Calculated properties

## Cu3Au2 (I4/mmm), (103) surface
r²SCAN+rVV10 results
workfunction: 4.7 eV

## GdAl (Pbcm), (100) surface
r²SCAN results
workfunction: 3.2 eV

## NbAg (001) (P4/nmm, #129)
r²SCAN results
workfunction: 4.2 eV

## PbSnNb2S4 (P-3m1), (0001) surface
r²SCAN+rVV10 results
workfunction: 6.1 eV